When GaNiSc2 (space group P4/mmm) is calculated with HISS, the density of states within about 0.2 eV of the Fermi level is 0.448 states/eV per atom and the mean Fermi velocity is 5.370 10⁵ m/s.